Computed values

According to revPBE, a (110) film of ScN (about 10 Å thick, with Ti for the outermost Sc) has a magnetic moment per atom of 0.09 μ_B/atom.
At the LDA level, the (11-20) GaScN2 surface (space group R3m, No. 160) (9.9 Å slab) shows an E_vac − E_CBM of 2.60 eV.